Simulation summary

At the N12-SX level, the (1 0 0) facet of SbAlTe3 [P-1, #2] (slab thickness = 8.1 Å) shows a CBM depth below vacuum of 3.69 eV.